Computed values

[DFT-LDA] Al1 Mg2 Zn2 [P4/mbm, tetragonal], (100) facet, 16.5 Å thick layer: computed band gap = 0.00 eV
[HSE06 hybrid DFT] Tl2CdTiO4 [I-4]: computed band gap = 3.11 eV
[PBEsol+D3(BJ)] Ga2 S1 Si1 [I-42d, tetragonal], (110) facet, 9.8 Å thick layer: computed band gap = 0.85 eV
[HLE17] Cd2 Hg1 O3 [Imm2, orthorhombic]: computed band gap = 0.36 eV
[r2SCAN meta-GGA] Ag2 Cu7 [C2/m, monoclinic], (100) facet, 15.6 Å thick layer: computed band gap = 0.00 eV
[HISS+SOC] LaAuIn, (001) film, about 12 Å thick (on the ordered crystal's own axes), with Ca for the outermost La: computed band gap = 0.00 eV
[HSE06 hybrid DFT] Bi6 Ce1 La2 Sn3 [C2/m, monoclinic]: computed band gap = 0.00 eV
[r2SCAN meta-GGA] ScCuB [Cmcm], (100) surface, 5.1 Å film: computed band gap = 0.00 eV
[HSE06 hybrid DFT] In3 Sb2 [P-3m1, trigonal]: computed band gap = 0.00 eV
[r2SCAN meta-GGA] Al1 Mn3 V2 [P4/mmm, tetragonal] (remark: doubtful): computed band gap = 0.00 eV
[r²SCAN+rVV10+SOC] Pb3 Se2 Sn1 Te2 [Cm, monoclinic] (remark: doubtful: the gap is so narrow that the bands may be crossed or inverted): computed band gap = 0.14 eV
[HSE06 hybrid DFT] Cu2GeS2Te [Imm2], (100) surface, 5.9 Å film: computed band gap = 0.00 eV